| Compound | Symmetry | Case | experiment | Method | Remark | Surface energy per unit area [J m⁻²] |
|---|---|---|---|---|---|---|
| zinc-blende InP | F-43m | (110) surface, 10.4 Å film | surface energy = 0.86 J/m² (single crystal, (110) face, indentation bend fracture) | GGA-PBEsol | - | 0.7 |
| NbNiSi | F-43m | (110) surface plane, 7.9 Å thick layer | - | r²SCAN | doubtful: it includes the strain energy of another functional's geometry | 1.9 |
| In5P4As | Imm2 | (100) surface plane, 8.5 Å thick layer | - | SevenNet-0 (machine-learned potential) | - | 0.5 |
| rock-salt zirconium nitride | - | (001) surface plane, 11.4 Å thick layer | - | MACE-MPA-0 (machine-learned potential) | - | 1.4 |
| CsCl-type MgPd | - | (110) surface plane, 4.5 Å thick layer | - | MACE-MPA-0 (machine-learned potential) | - | 1.0 |
| α-Ti | P63/mmc | (0001) surface, 18.6 Å film | Ti (P63/mmc): mean surface energy = 1.7 J/m² | LDA | doubtful: it includes the strain energy of another functional's geometry | 2.2 |
| VNbO4 | P-421m | (100) surface plane, 9.4 Å thick layer | - | LDA | doubtful: it includes the strain energy of another functional's geometry | 1.4 |
| Mo3TlTe3 | P63/m | (0001) surface plane, 6.8 Å thick layer | - | PET-OMat-S (machine-learned potential) | - | 0.7 |